Simulation summary

GGA-PBEsol predicts that KBe₂BO₃F₂ in R32 (+1.6% uniaxial strain along [11-20]) has a CBM effective mass of 0.58 mₑ. PBE+D3 gives MgZnO₂ in P3m1 (+0.8% uniaxial strain along [0001]) a CBM effective mass of 0.26 mₑ. optB88-vdW predicts that LaLuAl2O6 in R3 (+1% biaxial strain in the (0001) plane, other dimensions held) (remark: doubtful) has a CBM effective mass of 0.48 mₑ. PBE+D3(BJ) gives Ga₄TeSeS₂ in P3m1 (-0.8% biaxial strain in the (0001) plane) (remark: doubtful: the gap is so narrow that the bands may be inverted) a CBM effective mass of 0.16 mₑ. PBE+SOC gives CsAuSe in Cmcm (+2.25% biaxial strain in the (001) plane) a CBM effective mass of 0.42 mₑ. rev-vdW-DF2 predicts that Sr₂ZrTiO₆ in I4/m has a CBM effective mass of 0.73 mₑ. SCAN gives KAgCl2 in P-3m1 a CBM effective mass of 0.39 mₑ. revPBE gives Pb3Zr2O7 in I4/mmm (at 3 GPa) a CBM effective mass of 0.42 mₑ. LDA predicts that Ga₇AlN₈ in Cm (-1% uniaxial strain along [010]) has a CBM effective mass of 0.18 mₑ. PW91 predicts that SiMoN₂F₄ in Amm2 (on the lattice of GeMoN2F4) (remark: doubtful) has a CBM effective mass of 2.62 mₑ. mBJ gives KBiTi₂O₆ in P4/mmm (on the lattice of KBiZr2O6) a CBM effective mass of 1.11 mₑ. r²SCAN gives La₂ScGaO₆ in P4/mmm a CBM effective mass of 0.66 mₑ. GGA-PBEsol gives HgInGaTe₄ in Aem2 (remark: doubtful: the gap is so narrow that the bands may be inverted) a CBM effective mass of 0.06 mₑ. GGA-PBEsol predicts that KSrZrNbO₆ in P4/nmm (+2.25% biaxial strain in the (001) plane, other dimensions held) (remark: doubtful) has a CBM effective mass of 0.44 mₑ. LDA predicts that KLiTa₂O₆ in C2 (-1% biaxial strain in the (010) plane) has a CBM effective mass of 2.46 mₑ. GGA-PBEsol gives Ge₂SiN₄ in Pm a CBM effective mass of 0.33 mₑ. GGA-PBE gives YScInN₃ in Imm2 a CBM effective mass of 0.39 mₑ. GGA-PBEsol predicts that LaScO₃ in P3m1 has a CBM effective mass of 1.01 mₑ. GGA-PBE gives MgZn2O3 in P63mc (+3% biaxial strain in the (10-10) plane, other dimensions held) (remark: doubtful: the differences between the cells may be largely numerical noise or rounding) a CBM effective mass of 0.20 mₑ. GGA-PBE predicts that Hf₂ZrTiO₈ in C222 has a CBM effective mass of 0.89 mₑ. LDA gives W₃MoSe₄Te₃S in Pm (remark: doubtful) a CBM effective mass of 0.44 mₑ. GGA-PBEsol predicts that YGaN2 in R-3m has a CBM effective mass of 0.40 mₑ. PBEsol+D3(BJ)-ATM gives Ca₂H₃AsO₆ in P6̄2m a CBM effective mass of 0.48 mₑ. GGA-PBE predicts that a sheet of MoSSe (+0.75% uniaxial strain in its plane, at right angles to a shortest lattice vector) has a CBM effective mass of 0.50 mₑ. RPBE predicts that Cu2InAlO4 in P-3m1 (+0.8% biaxial strain in the (0001) plane) has a CBM effective mass of 0.52 mₑ. r²SCAN predicts that CuBiF₄ in R3̄m (at 10 GPa) (remark: doubtful) has a CBM effective mass of 1.07 mₑ. GGA-PBEsol gives rutile TiO2 in P42/mnm (-3% biaxial strain in the (001) plane) (remark: doubtful) a CBM effective mass of 0.84 mₑ. In experiments on unstrained TiO2 (anatase, I41/amd), the electron mass is 1 m_e (smallest effective mass, slightly oxygen-deficient). PBE+D3 gives GaAl₂PAs₂ in I4̄m2 (at 2 GPa) (remark: doubtful) a CBM effective mass of 0.34 mₑ. GGA-PBE gives HfTi2SiO8 in Pmmm (at 7.5 GPa) a CBM effective mass of 0.96 mₑ. r²SCAN gives Y₂AlN₃ in P3̄m1 (at 8 GPa) a CBM effective mass of 0.28 mₑ. revPBE gives GeCSi2O8 in C2 a CBM effective mass of 0.70 mₑ. LDA gives InGa3N4 in Pm (+2% uniaxial strain along [010], other dimensions held) a CBM effective mass of 0.09 mₑ.